| Crystal | Symmetry | System | Functional | Result | observed |
|---|---|---|---|---|---|
| Sc6ZnSe5 | C2/m | neutral Se vacancy (site 1 of 3), 36-atom cell | HSE06 hybrid DFT | average DOS within approximately ±0.4 eV of the Fermi level 0.324 states/eV per atom | - |
| hexagonal ZnTi<sub>2</sub>N | P6<sub>3</sub>/mmc | B<sub>N</sub> defect, sublattice concentration 1/8 | HSE06 hybrid DFT | average DOS within approximately ±0.4 eV of the Fermi level 0.368 states/eV per atom | - |
| ZrTa2AlC2 | P63/mmc | - | DFT (PBEsol) | average DOS within approximately ±0.4 eV of the Fermi level 0.284 states/eV per atom | - |
| tetragonal ZnSr<sub>4</sub> | I4/mmm | O<sub>i</sub><sup>×</sup> defect, 25-atom simulation cell | HSE06 hybrid DFT | average DOS within approximately ±0.4 eV of the Fermi level 0.867 states/eV per atom | - |
| tetragonal ZnMgFe<sub>4</sub>Mn<sub>2</sub>N<sub>2</sub> | I4/mmm | - | r2SCAN+rVV10 | average DOS within approximately ±0.4 eV of the Fermi level 0.492 states/eV per atom; spin polarization ratio near the Fermi energy -65.43 %; maximum local spin moment 3.227 μB; mixing energy relative to MnFe<sub>2</sub>ZnN and MnFe<sub>2</sub>MgN in the P4/mmm structure 5.254 meV/atom | - |
| cubic In<sub>7</sub>Ni<sub>3</sub> | Im-3m | Pb<sub>In</sub> defect (4-fold site), sublattice concentration 1/28 | r2SCAN+rVV10+SOC | average DOS within approximately ±0.4 eV of the Fermi level 0.265 states/eV per atom | - |
| hexagonal Zr<sub>2</sub>Hf | P6/mmm | Hf<sub>i</sub><sup>×</sup> defect, 36-atom simulation cell | r2SCAN+SOC | average DOS within approximately ±0.4 eV of the Fermi level 0.857 states/eV per atom | - |
| Cr3Si | Pm-3n | Sb substituting for Cr, 1 in 24 | r2SCAN meta-GGA | average DOS within approximately ±0.4 eV of the Fermi level 0.702 states/eV per atom | - |
| tetragonal Zn<sub>3</sub>AgAu<sub>12</sub> | P4/mmm | V<sub>Au</sub><sup>×</sup> defect (site 4 of 5), 32-atom simulation cell | DFT (PBEsol) | average DOS within approximately ±0.4 eV of the Fermi level 0.297 states/eV per atom | - |
| hexagonal Bi<sub>5</sub>La<sub>3</sub>Mg | P6<sub>3</sub>/mcm | - | HSE06 hybrid DFT | average DOS within approximately ±0.4 eV of the Fermi level 0.493 states/eV per atom | - |
| orthorhombic Ni<sub>5</sub>Rh<sub>2</sub>Cr | Pbam | Cr<sub>Ni</sub><sup>×</sup> defect (site 2 of 3), 32-atom simulation cell | DFT (PBEsol) | average DOS within approximately ±0.4 eV of the Fermi level 1.428 states/eV per atom | - |
| monoclinic Ta<sub>2</sub>BaNaO<sub>6</sub> | C2/m | C<sub>O</sub> defect (site 2 of 2), sublattice concentration 1/18 | r2SCAN meta-GGA | average DOS within approximately ±0.4 eV of the Fermi level 0.124 states/eV per atom | - |
| Zr2InN | P63/mmc | W substituting for Zr, 25% W | TASK | average DOS within approximately ±0.4 eV of the Fermi level 0.429 states/eV per atom | - |
| tetragonal AgIrSc<sub>2</sub> | P4/mmm | - | HSE12s | average DOS within approximately ±0.4 eV of the Fermi level 0.460 states/eV per atom | - |
| MnP-type NiSi | Pnma | - | HSE06 hybrid DFT | average DOS within approximately ±0.4 eV of the Fermi level 0.204 states/eV per atom; Hill-averaged shear modulus G<sub>H</sub> 53.16 GPa; E<sub>VRH</sub> 144.2 GPa; isotropic Poisson ratio (VRH) 0.356; polycrystalline longitudinal sound velocity 6.243 km/s; transverse sound velocity v<sub>t</sub> of the polycrystalline aggregate 2.951 km/s | NiSi (Pnma): Young's modulus 132 GPa (average in polycrystalline thin film) |
| orthorhombic Ga<sub>4</sub>CuAu<sub>3</sub>Sr<sub>2</sub> | C222 | - | r2SCAN meta-GGA | average DOS within approximately ±0.4 eV of the Fermi level 0.436 states/eV per atom | - |
| monoclinic Sn<sub>2</sub>NbHfS<sub>8</sub> | Pm | - | rVV10 | average DOS within approximately ±0.4 eV of the Fermi level 0.279 states/eV per atom; Hill-averaged shear modulus G<sub>H</sub> 21.76 GPa; E<sub>VRH</sub> 54.27 GPa; isotropic Poisson ratio (VRH) 0.247 | - |
| monoclinic TaSi<sub>7</sub>C<sub>8</sub> | Cm | Si<sub>C</sub><sup>×</sup> defect (site 2 of 8), 32-atom simulation cell | MS0 | average DOS within approximately ±0.4 eV of the Fermi level 0.100 states/eV per atom | - |
| tetragonal In<sub>6</sub>Ni | P4/mmm | - | r2SCAN+SOC | average DOS within approximately ±0.4 eV of the Fermi level 0.480 states/eV per atom | - |
| orthorhombic SnZn<sub>4</sub>Ag<sub>3</sub>Sr<sub>2</sub> | C222 | Cd<sub>Zn</sub> defect (site 1 of 3), sublattice concentration 1/12 | r2SCAN meta-GGA | average DOS within approximately ±0.4 eV of the Fermi level 0.432 states/eV per atom | - |
| ZrCoSi | Cmcm | - | r2SCAN+rVV10 | average DOS within approximately ±0.4 eV of the Fermi level 0.526 states/eV per atom | - |
| tetragonal PtZr<sub>4</sub>Si | P4/mcc | - | HSE06 hybrid DFT | average DOS within approximately ±0.4 eV of the Fermi level 0.760 states/eV per atom | - |
| cubic Cu<sub>3</sub>SbS<sub>4</sub> | P-43m | As<sub>S</sub> defect, 25% As-doped | DFT (PBEsol) | average DOS within approximately ±0.4 eV of the Fermi level 0.428 states/eV per atom | - |
| cubic In<sub>7</sub>Y | Fm-3m | O<sub>i</sub><sup>×</sup> defect, 32-atom simulation cell | r2SCAN+D3(BJ) | average DOS within approximately ±0.4 eV of the Fermi level 0.457 states/eV per atom | - |